DFT results

Task: estimate the r2SCAN+D3(BJ) result for a freestanding sheet of ordered In₀.₅Ga₀.₅S (two layers, parallel, S over S) (remark: doubtful).
Answer: valence band maximum below the vacuum level 6.7 eV

Q: What does PBE+D3(BJ) give for a sheet of WSeTe (remark: doubtful)?
A: The valence band maximum below the vacuum level is 5.2 eV.

Task: estimate the LDA+SOC result for a freestanding sheet of ZrS₂ (zirconium disulphide) (two layers, turned 180°, S over Zr) (remark: doubtful).
Answer: valence band maximum below the vacuum level 6.5 eV

Task: estimate the r2SCAN+rVV10 result for a freestanding sheet of MoS₂ (moly disulfide) (two layers, parallel, S over a hollow) (remark: doubtful).
Answer: valence band maximum below the vacuum level 5.5 eV

Q: What does r2SCAN give for a sheet of Sb2Se2Te (two layers, parallel, Se over Te) (remark: doubtful)?
A: The valence band maximum below the vacuum level is 4.5 eV.

Task: estimate the HSE06@PBE result for a freestanding sheet of Bi2 Ge1 Te4 (two layers, parallel, Te over a deeper Te).
Answer: valence band maximum below the vacuum level 5.0 eV

Task: estimate the r2SCAN result for a freestanding sheet of In1 Sb1 Se2 Te1 (two layers, turned 180°, Te over Se) (remark: doubtful).
Answer: valence band maximum below the vacuum level 5.9 eV

Q: What does optB88-vdW give for a freestanding sheet of Ga1 In1 Se1 Te1 (two layers, turned 180°, Te over Se) (remark: doubtful)?
A: The valence band maximum below the vacuum level is 6.0 eV.

Q: What does PBE+D2 give for a sheet of BN (two layers, parallel, N over N)?
A: The valence band maximum below the vacuum level is 5.6 eV.

Q: What does PBE+D3(BJ) give for a freestanding sheet of HfSe₂ (hafnium(IV) selenide) (two layers, turned 180°, Se over a hollow)?
A: The valence band maximum below the vacuum level is 6.1 eV.

Q: What does r2SCAN+rVV10 give for a freestanding sheet of BP (boron monophosphide) (two layers, turned 180°, B over B)?
A: The valence band maximum below the vacuum level is 5.3 eV.

Q: What does r2SCAN+D3(BJ) give for a freestanding sheet of S1 Te1 W1 (two layers, parallel, S over W) (remark: doubtful)?
A: The valence band maximum below the vacuum level is 3.2 eV.

Q: What does optB86b-vdW give for a freestanding sheet of InSe (indium(II) selenide) (two layers, turned 180°, Se over a hollow)?
A: The valence band maximum below the vacuum level is 5.8 eV.

Q: What does PBE+D3(BJ) give for a freestanding sheet of S1 Sb2 Se1 Te1 (two layers, turned 180°, Te over Sb) (remark: doubtful)?
A: The valence band maximum below the vacuum level is 5.8 eV.

Task: estimate the PBEsol+D3 result for a freestanding sheet of ordered In₀.₅Ga₀.₅Te (two layers, turned 180°, Te over In) (remark: doubtful).
Answer: valence band maximum below the vacuum level 5.0 eV

Task: estimate the PBE+D3(BJ) result for a sheet of BeSiCS (two layers, parallel, S over Be) (remark: doubtful).
Answer: valence band maximum below the vacuum level 4.9 eV